Simulation summary

Calculations on rhombohedral Hg₇Se₅Te₂ (R3̄m, No. 166) with PBEsol yield an energy of formation of -0.10 eV per atom.
With PBEsol, we obtain for orthorhombic HfPd₃Au₂ (Cmmm, No. 65) an energy of formation of -0.60 eV per atom.
With r2SCAN, we obtain for tetragonal NiPtAl₂ (I4̄m2, No. 119) an energy of formation of -0.80 eV per atom.
With PBEsol, we obtain for tetragonal CaPbSe₂ (P4/mmm, No. 123) an energy of formation of -1.28 eV per atom.
Calculations on monoclinic Ta₄Si₃Ge (C2/m, No. 12) with PBEsol yield an energy of formation of -0.27 eV per atom.
Calculations on rhombohedral ScHfN₂ (R3̄m, No. 166) with PBEsol yield an energy of formation of -2.06 eV per atom.
With r2SCAN, we obtain for tetragonal Pb₇SnTe₈ (P4/mmm, No. 123) an energy of formation of -0.47 eV per atom.
With LAK, we obtain for monoclinic Sr₂CN₂BrI (Cm, No. 8) an energy of formation of -1.63 eV per atom.